Computed values

optB88-vdW run on HfTaC2 in P4/mmm, (110) slab, 9.0 Å film finished: density of states within about 0.2 eV of the Fermi level = 0.214 states/eV per atom
GGA-PBE run on FeSb2 (iron diantimonide) in Pnnm, (010) slab, 6.5 Å film finished: density of states within about 0.2 eV of the Fermi level = 0.978 states/eV per atom, spin polarisation near the Fermi level = -49.37 %, largest spin moment on one atom = 1.722 μB
GGA-PBE run on ordered Si1.5Ge0.5C in I-4m2, (100) slab, 9.8 Å film finished: density of states within about 0.2 eV of the Fermi level = 0.120 states/eV per atom
LDA run on MgScPtSi in P63mc, (10-10) surface, 3.7 Å film finished: density of states within about 0.2 eV of the Fermi level = 1.066 states/eV per atom
r²SCAN run on Pt2NiCd in C2/m, (010) surface, 8.3 Å film finished: density of states within about 0.2 eV of the Fermi level = 1.352 states/eV per atom
GGA-PBEsol run on Ba2IrO4, (001) film, about 13 Å thick (on the ordered crystal's own axes) finished: density of states within about 0.2 eV of the Fermi level = 0.493 states/eV per atom
GGA-PBE run on HfSeTe in P-3m1, sheet, 4 layers finished: density of states within about 0.2 eV of the Fermi level = 0.215 states/eV per atom
GGA-PBEsol run on Li3Ga2 in R-3m, (0001) slab, 9.2 Å film finished: density of states within about 0.2 eV of the Fermi level = 0.467 states/eV per atom
r²SCAN run on vacancy-ordered double perovskite Cs2WCl6 in Fm-3m, (111) surface, 18.3 Å film (remark: doubtful: the average over energy may be far from the value at the Fermi level itself, and can even change the other way) finished: density of states within about 0.2 eV of the Fermi level = 1.519 states/eV per atom
GGA-PBEsol run on NiZnSn2 in P-3m1 finished: density of states within about 0.2 eV of the Fermi level = 0.384 states/eV per atom
GGA-PBEsol run on ScZrGa2 in Pmmm finished: density of states within about 0.2 eV of the Fermi level = 0.798 states/eV per atom, mean Fermi velocity = 3.399 10⁵ m/s
GGA-PBEsol run on Cu (copper), (001)-oriented film, about 14 Å thick, with Ru for the outermost Cu (remark: doubtful) finished: density of states within about 0.2 eV of the Fermi level = 0.758 states/eV per atom